First-principles data

N–O bond scission of NO* to N* + O* over the Al/Sc termination of Al₃Sc(111) by rev-vdW-DF2 (remark: not checked against measurements) => reaction energy with each species adsorbed separately -3.55 eV
loss of one H atom from adsorbed CHCHCHCHC to the Ir(211) surface, leaving CCHCHCHC* and H* by RPBE//rev-vdW-DF2 (remark: not checked against measurements) => reaction energy with each species adsorbed separately -0.08 eV
amorphous SiO2 with 4.1 OH per nm², reaction O-H* + WCl5 → O-WCl4* + HCl at a full inhibitor layer of acetic acid (bound by AcOH + OH* → C2H3O2* + H2O; 3.4 per nm²), less one molecule per cell,, 1.45 nm² cell by HSE06-D3(BJ)//r2SCAN+rVV10 (remark: not checked against measurements; one patch of a glass that a learned potential made; the slab has a lower form) => E(separated products) − E(separated reactants) -0.22 eV
amorphous Si3N4 with 4.3 NH2 and 4.3 NH per nm², reaction [C2H3O2]* + RuCpEt(CO)2 → [C2H3O2]Ru(C5H5)Et(CO)* + CO (RuCpEt(CO)2 = dicarbonyl(cyclopentadienyl)(ethyl)ruthenium) at a full inhibitor layer of acetic acid (bound by AcOH + NH2* → C2H3O2* + NH3; 4.3 per nm²), less one molecule per cell,, 1.16 nm² cell by HSE06-D3(BJ)//r2SCAN+rVV10 (remark: not checked against measurements; its edge-sharing tetrahedra may be unusually reactive; one patch of a glass that a learned potential made; the slab has a lower form) => E(adsorbed products) − E(separated reactants) 1.01 eV, E(separated products) − E(separated reactants) 1.28 eV